GGA-PBEsol gives ordered ZnS0.5Te0.5 (P-4m2) (-1% biaxial strain in the (001) plane) an energy relative to the unstrained cell of 1.440 meV/atom and a mean in-plane stress, positive in tension of -0.815 GPa.
GFN1-xTB (tight binding) predicts that ordered W0.5Mo0.5SSe (P3m1) (+3% biaxial strain in the (0001) plane) has an energy relative to the unstrained cell of 18.82 meV/atom and a mean in-plane stress, positive in tension of 5.267 GPa.
GFN1-xTB (tight binding) gives the cobalt nickel silicide CoNi3Si8 (Pm-3m) (-0.5% biaxial strain in the (001) plane) an energy relative to the unstrained cell of 0.132 meV/atom and a mean in-plane stress, positive in tension of -0.320 GPa.
rigid-ion Morse (force field) gives ZrGe3O8 (C222) (-0.5% biaxial strain in the (001) plane) an energy relative to the unstrained cell of 0.557 meV/atom and a mean in-plane stress, positive in tension of -1.606 GPa.
CHGNet 0.3.0+D3(BJ) (machine-learned potential) gives α-quartz SiO2 (P3_221) (+3% uniaxial strain along [1-100]) an energy relative to the unstrained cell of 2.191 meV/atom and a uniaxial stress, positive in tension of 1.754 GPa.
MACE-MPA-0 (machine-learned potential) predicts that příbramite (CuSbSe2) (Pnma) (+1.5% biaxial strain in the (001) plane) has an energy relative to the unstrained cell of 2.131 meV/atom and a mean in-plane stress, positive in tension of 0.900 GPa.
CHGNet 0.3.0 (machine-learned potential) predicts that C2Si (P3m1) (-3.6% biaxial strain in the (0001) plane, other dimensions held) has an energy relative to the unstrained cell of 39.01 meV/atom and a mean in-plane stress, positive in tension of -20.57 GPa.
PET-OMat-S (machine-learned potential) predicts that Co6PtNi (P-6m2) (+2% uniaxial strain along [11-20]) has an energy relative to the unstrained cell of 3.201 meV/atom and a uniaxial stress, positive in tension of 4.288 GPa.